Calculated properties

Calculations on the (11-20) surface of MoSiC2 (R3m) (9.3 Å film) with PBE yield a mean distance to the nearest neighbour of 1.906 Å, a distance between the film's outermost nuclei of 8.061 Å and a shortest distance between two atoms of 1.815 Å. Calculations on the (100) facet of orthorhombic Sn$_2$La (Cmmm, orthorhombic) (t$_{film}$ = 6.8 Å) with PBEsol yield a mean distance to the nearest neighbour of 3.213 Å, a distance between the film's outermost nuclei of 4.895 Å and a shortest distance between two atoms of 3.167 Å. With PBEsol, we obtain for the (010) facet of monoclinic SnIn (C2/m, monoclinic) (t$_{film}$ = 8.5 Å) a mean distance to the nearest neighbour of 3.216 Å, a distance between the film's outermost nuclei of 6.479 Å and a shortest distance between two atoms of 3.152 Å. With rev-vdW-DF2, we obtain for a sheet of rhombohedral graphite (C) (R-3m) (3 layers) a mean distance to the nearest neighbour of 1.423 Å, a height between the outermost atoms of 6.690 Å and a mean spacing of the layers of 3.345 Å. Calculations on the (10$\bar{1}$1) facet of trigonal Te (P3$_2$21, trigonal) (t$_{film}$ = 8.5 Å) with LDA yield a mean distance to the nearest neighbour of 2.849 Å, a distance between the film's outermost nuclei of 6.791 Å and a shortest distance between two atoms of 2.715 Å. Calculations on the (100) facet of orthorhombic In$_3$AsSb$_2$ (Imm2, orthorhombic) (t$_{film}$ = 9.2 Å) with PBE yield a mean distance to the nearest neighbour of 2.734 Å, a distance between the film's outermost nuclei of 7.629 Å and a shortest distance between two atoms of 2.655 Å. Calculations on the (100) facet of monoclinic NbHf$_5$N$_6$ (C2/m, monoclinic) (t$_{film}$ = 4.7 Å) with PBEsol yield a mean distance to the nearest neighbour of 2.166 Å, a distance between the film's outermost nuclei of 3.020 Å and a shortest distance between two atoms of 2.128 Å. With PBEsol, we obtain for the (010) facet of monoclinic VTi$_5$C$_6$ (C2/m, monoclinic) (t$_{film}$ = 4.5 Å) a mean distance to the nearest neighbour of 2.078 Å, a distance between the film's outermost nuclei of 2.984 Å and a shortest distance between two atoms of 2.057 Å. With PBEsol, we obtain for the (110) facet of tetragonal ordered PbS$_{0.5}$Se$_{0.5}$ (P4mm, tetragonal) (t$_{film}$ = 15.3 Å) a mean distance to the nearest neighbour of 2.833 Å, a distance between the film's outermost nuclei of 11.98 Å and a shortest distance between two atoms of 2.764 Å. Calculations on the (10-10) surface of L11 NiCu (R-3m) (3.6 Å film) with PBEsol yield a mean distance to the nearest neighbour of 2.382 Å, a distance between the film's outermost nuclei of 2.518 Å and a shortest distance between two atoms of 2.318 Å. Calculations on the (100) facet of monoclinic GeSiN$_2$O (P2$_1$, monoclinic) (t$_{film}$ = 4.8 Å) with PBEsol yield a mean distance to the nearest neighbour of 1.668 Å, a distance between the film's outermost nuclei of 3.296 Å and a shortest distance between two atoms of 1.614 Å. With PBE+D3(BJ), we obtain for a two-dimensional crystal of 1T-SnSe$_2$ (P$\bar{3}$m1, trigonal) (layer count 1) a mean distance to the nearest neighbour of 2.728 Å, a height between the outermost atoms of 3.203 Å and a lattice constant a of 3.825 Å. With PBEsol, we obtain for the (11$\bar{2}$0) facet of rhombohedral NbTi$_2$ZrN$_4$ (R3m, rhombohedral) (t$_{film}$ = 6.1 Å) a mean distance to the nearest neighbour of 2.028 Å, a distance between the film's outermost nuclei of 4.710 Å and a shortest distance between two atoms of 1.917 Å. Calculations on the (100) facet of monoclinic NbTi$_5$N$_6$ (C2/m, monoclinic) (t$_{film}$ = 13.5 Å) with PBEsol yield a mean distance to the nearest neighbour of 2.061 Å, a distance between the film's outermost nuclei of 12.09 Å and a shortest distance between two atoms of 1.979 Å. With PBE, we obtain for the (110) surface of L10 FePd (P4/mmm) (7.7 Å film) a mean distance to the nearest neighbour of 2.600 Å, a distance between the film's outermost nuclei of 5.815 Å and a shortest distance between two atoms of 2.571 Å. Calculations on the (111) surface of Ru (Fm-3m) (19.8 Å film) with PBE yield a mean distance to the nearest neighbour of 2.656 Å, a distance between the film's outermost nuclei of 17.44 Å and a shortest distance between two atoms of 2.610 Å.